Computed values

Q: What does HSE06 give for the Ru interstitial (Ru_i) in m-HfO2 (charge +2, spin 1, about Ci symmetry, nucleus: Hf with 7 O at 2.03 to 2.23 Å, 3.8 Å from the atom with the most spin, mean of 2 alike) (remark: hardly checked against measurements for such a metal; the ground state is unsure; the isotropic part lacks core polarization)?
A: The principal ¹⁷⁷Hf hyperfine value (smallest in size) is 3.35 MHz, the principal ¹⁷⁷Hf hyperfine value (middle in size) is 3.43 MHz and the principal ¹⁷⁷Hf hyperfine value (largest in size) is 4.63 MHz.